Simulation summary

BeSiSe₃ (Cmc2₁), spin polarization neglected / r2SCAN+rVV10 / calculated energy band gap: 1.14 eV
Al₃ZnIr₄ (Im3̄m) / r2SCAN / mass per unit volume: 14.16 g/cm3 / cohesive energy: 5.97 eV atom⁻¹ / DOS(EF): 0.139 per eV per atom
V₂MnK₂O₇ (P4₂/mnm) / r2SCAN+rVV10 / mass per unit volume: 2.92 g/cm3 / E_hull (compound itself excluded from the hull): 1 meV atom⁻¹ / cohesive energy: 5.42 eV atom⁻¹
PtSeS (P3m1) / r2SCAN+rVV10 / E_form: -0.44 eV atom⁻¹